DFT results

compound  symmetry  functional  result
Al₄CuY₅  P4/mmm  r2SCAN  mean Bader basin volume V_Bader of Y 17.5 Å^3; mean Bader basin volume V_Bader of Cu 25.4 Å^3; mean Bader basin volume V_Bader of Al 29.1 Å^3
Ir₃RuSc₄  I4/mmm  r2SCAN  mean Bader basin volume V_Bader of Sc 9.5 Å^3; mean Bader basin volume V_Bader of Ru 21.2 Å^3; mean Bader basin volume V_Bader of Ir 24.1 Å^3
FrBr4  P21/c  r2SCAN+rVV10  mean Bader basin volume V_Bader of Fr 41.4 Å^3; mean Bader basin volume V_Bader of Br 36.2 Å^3
CFeGaY₂  P4/mmm  r2SCAN  mean Bader basin volume V_Bader of Y 15.7 Å^3; mean Bader basin volume V_Bader of Fe 17.1 Å^3; mean Bader basin volume V_Bader of Ga 30.1 Å^3; mean Bader basin volume V_Bader of C 14.7 Å^3
Cu₁₆MgY₂  R3m  r2SCAN  mean Bader basin volume V_Bader of Y 15.1 Å^3; mean Bader basin volume V_Bader of Mg 5.6 Å^3; mean Bader basin volume V_Bader of Cu 14.0 Å^3
Al₂AuPdTi₂  P6̄m2  r2SCAN  mean Bader basin volume V_Bader of Ti 11.2 Å^3; mean Bader basin volume V_Bader of Pd 26.0 Å^3; mean Bader basin volume V_Bader of Au 29.2 Å^3; mean Bader basin volume V_Bader of Al 9.0 Å^3
FrLiS  P4/nmm  r2SCAN+rVV10  mean Bader basin volume V_Bader of Fr 39.7 Å^3; mean Bader basin volume V_Bader of Li 3.7 Å^3; mean Bader basin volume V_Bader of S 37.0 Å^3
Ba₂MgSn  Fm3̄m  r2SCAN  mean Bader basin volume V_Bader of Ba 32.3 Å^3; mean Bader basin volume V_Bader of Mg 36.1 Å^3; mean Bader basin volume V_Bader of Sn 55.3 Å^3